Crystal & Space group & Method & Remark & Excess enthalpy over a mechanical mixture of F-43m ZnTe and F-43m HgTe [meV per atom] \\
\hline
cubic Zn3HgTe4 & #215 & LDA & doubtful: it includes the strain energy of another functional's geometry & 9.753 \\